First-principles data

r²SCAN+rVV10 predicts that EuIn₂As₂ (P6₃/mmc) has an electrons per atom (filled shells, Eu 5d) of 1.5, an electrons per atom (filled shells, Eu 4f) of 6.9, a band centre from the Fermi level (filled shells, Eu 4f) of -0.48 eV, an electrons per atom (filled shells, In 5s) of 1.1, a band centre from the Fermi level (filled shells, In 5s) of -6.67 eV and an electrons per atom (filled shells, In 5p) of 1.7.
r2SCAN meta-GGA predicts that NaEuTl₂ (Fm3̄m) has an electrons per atom (filled shells, Tl 6p) of 1.9 and a band centre from the Fermi level (filled shells, Tl 6p) of -1.24 eV.
r2SCAN meta-GGA predicts that Na₂LiTlF₆ (P2₁/c) has an electrons per atom (filled shells, Tl 6s) of 0.6, a band centre from the valence band top (filled shells, Tl 6s) of -4.35 eV, an electrons per atom (filled shells, Tl 6p) of 0.5, a band centre from the valence band top (filled shells, Tl 6p) of -2.18 eV, an electrons per atom (filled shells, F 2p) of 5.7 and a band centre from the valence band top (filled shells, F 2p) of -1.17 eV.
r2SCAN meta-GGA predicts that Na₃AgH₄ (Pmn2₁) has an electrons per atom (filled shells, Ag 4d) of 9.8, a band centre from the valence band top (filled shells, Ag 4d) of -3.35 eV, an electrons per atom (filled shells, H 1s) of 1.5 and a band centre from the valence band top (filled shells, H 1s) of -2.49 eV.
r²SCAN+U predicts that K₂Ni(SO₄)₂·6H₂O (P2₁/c) has an electrons per atom (filled shells, K 3p) of 6.0, a band centre from the valence band top (filled shells, K 3p) of -11.25 eV, an electrons per atom (filled shells, Ni 3d) of 8.2, a band centre from the valence band top (filled shells, Ni 3d) of -1.82 eV, an electrons per atom (filled shells, H 1s) of 0.4 and a band centre from the valence band top (filled shells, H 1s) of -7.13 eV.
r2SCAN meta-GGA predicts that clinopyroxene MgGeO3 (C2/c) has an electrons per atom (filled shells, Ge 4s) of 0.5, a band centre from the valence band top (filled shells, Ge 4s) of -7.52 eV, an electrons per atom (filled shells, Ge 4p) of 1.0, a band centre from the valence band top (filled shells, Ge 4p) of -4.42 eV, an electrons per atom (filled shells, O 2p) of 5.2 and a band centre from the valence band top (filled shells, O 2p) of -2.68 eV.
r2SCAN meta-GGA gives Pd₂Cu₄Au₅ (P1̄) an electrons per atom (filled shells, Pd 4d) of 9.5, a band centre from the Fermi level (filled shells, Pd 4d) of -2.49 eV, an electrons per atom (filled shells, Cu 3d) of 9.8, a band centre from the Fermi level (filled shells, Cu 3d) of -2.37 eV, an electrons per atom (filled shells, Au 5d) of 9.7 and a band centre from the Fermi level (filled shells, Au 5d) of -4.59 eV.
r2SCAN meta-GGA gives Ca₂Pt₄Ga₃Al (P4̄m2) an electrons per atom (filled shells, Pt 5d) of 9.1, a band centre from the Fermi level (filled shells, Pt 5d) of -3.79 eV, an electrons per atom (filled shells, Ga 4s) of 1.3, a band centre from the Fermi level (filled shells, Ga 4s) of -6.94 eV, an electrons per atom (filled shells, Ga 4p) of 2.4 and a band centre from the Fermi level (filled shells, Ga 4p) of -3.57 eV.
r²SCAN+rVV10 gives CdZnTeSe (P3m1) an electrons per atom (filled shells, Cd 4d) of 10, a band centre from the valence band top (filled shells, Cd 4d) of -8.65 eV, an electrons per atom (filled shells, Zn 3d) of 10, a band centre from the valence band top (filled shells, Zn 3d) of -7.29 eV, an electrons per atom (filled shells, Te 5s) of 1.9 and a band centre from the valence band top (filled shells, Te 5s) of -11.18 eV.
r²SCAN+U gives Ba₂Cr₂Ti₄O₁₃ (C2/m) an electrons per atom (filled shells, O 2p) of 5.0 and a band centre from the valence band top (filled shells, O 2p) of -3.09 eV.
r2SCAN meta-GGA predicts that LaGa₄Am₃O₁₂ (Pm) has an electrons per atom (filled shells, La 5d) of 1.1, a band centre from the valence band top (filled shells, La 5d) of -4.36 eV, an electrons per atom (filled shells, La 4f) of 0.2, a band centre from the valence band top (filled shells, La 4f) of -3.45 eV, an electrons per atom (filled shells, Ga 4s) of 0.5 and a band centre from the valence band top (filled shells, Ga 4s) of -7.67 eV.
r²SCAN+rVV10 gives Rb2AuHCl6 (I4/mmm) an electrons per atom (filled shells, Cl 3p) of 5.5 and a band centre from the valence band top (filled shells, Cl 3p) of -1.74 eV.
r2SCAN meta-GGA predicts that Cr₂Pd₉Sb (P4/mmm) has an electrons per atom (filled shells, Cr 3d) of 4.8, a band centre from the Fermi level (filled shells, Cr 3d) of -1.79 eV, an electrons per atom (filled shells, Pd 4d) of 9.3, a band centre from the Fermi level (filled shells, Pd 4d) of -2.82 eV, an electrons per atom (filled shells, Sb 5s) of 1.6 and a band centre from the Fermi level (filled shells, Sb 5s) of -9.98 eV.
r²SCAN+rVV10 predicts that NiInZrTe₃ (P2₁/m) has an electrons per atom (filled shells, Ni 3d) of 8.9, a band centre from the Fermi level (filled shells, Ni 3d) of -1.60 eV, an electrons per atom (filled shells, In 5s) of 1.8, a band centre from the Fermi level (filled shells, In 5s) of -3.94 eV, an electrons per atom (filled shells, In 5p) of 1.2 and an electrons per atom (filled shells, Zr 4d) of 3.0.
r2SCAN meta-GGA gives Sr₈PtIn₂ (C2/m) an electrons per atom (filled shells, Pt 5d) of 9.5, a band centre from the Fermi level (filled shells, Pt 5d) of -2.70 eV, an electrons per atom (filled shells, In 5s) of 1.7, a band centre from the Fermi level (filled shells, In 5s) of -5.04 eV, an electrons per atom (filled shells, In 5p) of 3.7 and a band centre from the Fermi level (filled shells, In 5p) of -0.91 eV.
r2SCAN meta-GGA gives K₂CuF₅ (P4/mmm) an electrons per atom (filled shells, K 3p) of 6.0, a band centre from the valence band top (filled shells, K 3p) of -10.15 eV, an electrons per atom (filled shells, Cu 3d) of 8.7, a band centre from the valence band top (filled shells, Cu 3d) of -3.42 eV, an electrons per atom (filled shells, F 2p) of 5.7 and a band centre from the valence band top (filled shells, F 2p) of -2.02 eV.
r2SCAN meta-GGA predicts that GdO(OH) (P2₁/m) has an electrons per atom (filled shells, Gd 5d) of 1.2, a band centre from the valence band top (filled shells, Gd 5d) of -2.25 eV, an electrons per atom (filled shells, Gd 4f) of 7.1, a band centre from the valence band top (filled shells, Gd 4f) of -2.06 eV, an electrons per atom (filled shells, O 2p) of 4.9 and a band centre from the valence band top (filled shells, O 2p) of -2.09 eV.
r2SCAN meta-GGA predicts that CaNi₂Ga₃ (P6/mmm) has an electrons per atom (filled shells, Ni 3d) of 8.9, a band centre from the Fermi level (filled shells, Ni 3d) of -1.87 eV, an electrons per atom (filled shells, Ga 4s) of 1.1, a band centre from the Fermi level (filled shells, Ga 4s) of -6.97 eV, an electrons per atom (filled shells, Ga 4p) of 2.6 and a band centre from the Fermi level (filled shells, Ga 4p) of -3.53 eV.
r²SCAN+rVV10 gives C₁₀H₈ClNO (P1̄) an electrons per atom (filled shells, C 2p) of 2.7, a band centre from the valence band top (filled shells, C 2p) of -4.70 eV, an electrons per atom (filled shells, H 1s) of 0.6, a band centre from the valence band top (filled shells, H 1s) of -5.40 eV, an electrons per atom (filled shells, O 2p) of 4.7 and a band centre from the valence band top (filled shells, O 2p) of -3.44 eV.
r2SCAN meta-GGA predicts that Ca₃Zn₂Si₂ (C2/m) has an electrons per atom (filled shells, Zn 3d) of 10, a band centre from the Fermi level (filled shells, Zn 3d) of -7.56 eV, an electrons per atom (filled shells, Si 3p) of 4.0 and a band centre from the Fermi level (filled shells, Si 3p) of -2.18 eV.
r²SCAN+rVV10 predicts that BaAuF (Cmcm) has an electrons per atom (filled shells, Ba 5p) of 6.0, a band centre from the Fermi level (filled shells, Ba 5p) of -13.34 eV, an electrons per atom (filled shells, Au 5d) of 9.9, a band centre from the Fermi level (filled shells, Au 5d) of -3.88 eV, an electrons per atom (filled shells, F 2p) of 5.7 and a band centre from the Fermi level (filled shells, F 2p) of -5.86 eV.
r2SCAN meta-GGA gives Eu₂Co₂GeC (Immm) an electrons per atom (filled shells, Eu 5d) of 1.6, an electrons per atom (filled shells, Eu 4f) of 6.8, a band centre from the Fermi level (filled shells, Eu 4f) of -0.30 eV, an electrons per atom (filled shells, Co 3d) of 7.8, a band centre from the Fermi level (filled shells, Co 3d) of -2.06 eV and an electrons per atom (filled shells, Ge 4s) of 1.4.
r2SCAN meta-GGA gives Ti₃Ag (P4/nmm) an electrons per atom (filled shells, Ti 3d) of 2.9, a band centre from the Fermi level (filled shells, Ti 3d) of -1.20 eV, an electrons per atom (filled shells, Ag 4d) of 9.8 and a band centre from the Fermi level (filled shells, Ag 4d) of -5.06 eV.
r2SCAN meta-GGA predicts that NpCo2 (R3m) has an electrons per atom (filled shells, Np 6d) of 2.9, a band centre from the Fermi level (filled shells, Np 6d) of -2.93 eV, an electrons per atom (filled shells, Np 5f) of 4.1, a band centre from the Fermi level (filled shells, Np 5f) of -0.99 eV, an electrons per atom (filled shells, Co 3d) of 7.7 and a band centre from the Fermi level (filled shells, Co 3d) of -2.45 eV.
r2SCAN meta-GGA gives elpasolite Cs₂KAlF₆ an electrons per atom (filled shells, Cs 5p) of 5.9, a band centre from the valence band top (filled shells, Cs 5p) of -4.44 eV, an electrons per atom (filled shells, K 3p) of 6.0, a band centre from the valence band top (filled shells, K 3p) of -9.71 eV, an electrons per atom (filled shells, Al 3p) of 0.5 and a band centre from the valence band top (filled shells, Al 3p) of -2.68 eV.
r²SCAN+rVV10 predicts that C₁₄H₂₀Cl₂N₄O₄ (P1̄) has an electrons per atom (filled shells, C 2p) of 2.7, a band centre from the valence band top (filled shells, C 2p) of -5.23 eV, an electrons per atom (filled shells, H 1s) of 0.6, a band centre from the valence band top (filled shells, H 1s) of -5.57 eV, an electrons per atom (filled shells, O 2p) of 4.6 and a band centre from the valence band top (filled shells, O 2p) of -3.95 eV.
r2SCAN meta-GGA gives Hf4Zr2Ga3N3 (C2/c) an electrons per atom (filled shells, Hf 5d) of 2.7, a band centre from the Fermi level (filled shells, Hf 5d) of -3.22 eV, an electrons per atom (filled shells, Zr 4d) of 2.8, a band centre from the Fermi level (filled shells, Zr 4d) of -2.88 eV, an electrons per atom (filled shells, Ga 4s) of 1.2 and a band centre from the Fermi level (filled shells, Ga 4s) of -6.46 eV.
r²SCAN+rVV10 gives Ca2La2Sb2N (I4/mmm) an electrons per atom (filled shells, La 5d) of 2.0, a band centre from the Fermi level (filled shells, La 5d) of -2.63 eV, an electrons per atom (filled shells, La 4f) of 0.2, a band centre from the Fermi level (filled shells, La 4f) of -2.28 eV, an electrons per atom (filled shells, Sb 5s) of 1.6 and a band centre from the Fermi level (filled shells, Sb 5s) of -9.58 eV.
r²SCAN+rVV10 gives C12H12ClCuN5O6 (P-1) an electrons per atom (filled shells, N 2p) of 3.5, a band centre from the valence band top (filled shells, N 2p) of -4.77 eV, an electrons per atom (filled shells, H 1s) of 0.6, a band centre from the valence band top (filled shells, H 1s) of -6.26 eV, an electrons per atom (filled shells, Cl 3p) of 1.4 and a band centre from the valence band top (filled shells, Cl 3p) of -8.24 eV.
r2SCAN meta-GGA predicts that Ni4RuGa5 (P4/mmm) has an electrons per atom (filled shells, Ni 3d) of 8.9, a band centre from the Fermi level (filled shells, Ni 3d) of -2.16 eV, an electrons per atom (filled shells, Ru 4d) of 7.5, a band centre from the Fermi level (filled shells, Ru 4d) of -2.37 eV, an electrons per atom (filled shells, Ga 4s) of 1.0 and a band centre from the Fermi level (filled shells, Ga 4s) of -7.84 eV.
r2SCAN meta-GGA predicts that Pb₄Pt₂Sb₂O₁₃ (Imm2) has an electrons per atom (filled shells, Pb 6s) of 1.8, a band centre from the valence band top (filled shells, Pb 6s) of -6.80 eV, an electrons per atom (filled shells, Pb 6p) of 1.0, a band centre from the valence band top (filled shells, Pb 6p) of -4.37 eV, an electrons per atom (filled shells, Pt 5d) of 7.6 and a band centre from the valence band top (filled shells, Pt 5d) of -4.40 eV.
r2SCAN meta-GGA gives BaRhPdIn₂ (P4/nmm) an electrons per atom (filled shells, In 5s) of 1.3, a band centre from the Fermi level (filled shells, In 5s) of -5.64 eV, an electrons per atom (filled shells, In 5p) of 2.0 and a band centre from the Fermi level (filled shells, In 5p) of -2.52 eV.